{"compound": "clean Si(001)-(2×1) with a single subsurface C dopant atom just under the site", "system": "reaction SiH3CH3(g) → SiH2CH3* + H* (dissociative adsorption) at the two atoms of one dimer (bare Si and bare Si), 2.36 nm² cell", "method": "HSE06-D3(BJ)//r2SCAN+rVV10", "remark": "not checked against measurements", "adsorption energy before reaction (negative if bound) [eV]": -0.76, "reaction energy (from the separated reactants to the product) [eV]": -2.61}
{"compound": "seventh transition state in the aqueous oxidation of the Ge-Ge bond of GeF3-GeH3 (a cluster model of germanium) by HO2⁻", "system": "3 further explicit waters, etchant at 1 mol/L, multistep oxidation; at this point: Ge-O forms, O-O breaks and H transfer", "method": "ωB97M-V/SMD//B3LYP-D4", "remark": "probably too high, as this functional overestimates saddles with a long O-O bond", "Ge-Ge Wiberg bond order (bond to the leaving group)": 0.06, "intrinsic atomic orbital charge on the central Ge [e]": 1.16, "intrinsic atomic orbital charge on the leaving Ge [e]": 0.80, "Ge-O Wiberg bond order (forming bond)": 0.50}
{"compound": "h-BN", "space_group": "P63/mmc", "system": "B on N's site, at the measured lattice, charge 0, atom: N with 3 B at 1.43 to 1.47 Å, 2.6 Å from the defect", "method": "r2SCAN ΔSCF", "remark": "such values missed their lab check", "core-level N 1s binding-energy shift (relative to the perfect crystal) [eV]": -0.26, "initial-state part of the N 1s shift (relative to the perfect crystal) [eV]": -0.16, "final-state (screening) part of the N 1s shift (relative to the perfect crystal) [eV]": -0.10}
{"compound": "homogeneous gas-phase protolytic reaction between HfF4 and N2H4 producing Hf(NH2NH)F3 and HF", "method": "ωB97M-V//ωB97X-D3(BJ)", "remark": "this method missed its lab check on transition metals' reaction enthalpies", "reaction enthalpy at 298 K [kJ/mol]": 58.2, "Gibbs energy of reaction at 100 °C and 1 bar [kJ/mol]": 61.5, "Gibbs energy of reaction at 200 °C and 1 bar [kJ/mol]": 62.3, "Gibbs energy of reaction at 300 °C and 1 bar [kJ/mol]": 62.8, "Gibbs energy of reaction at 400 °C and 1 bar [kJ/mol]": 63.1}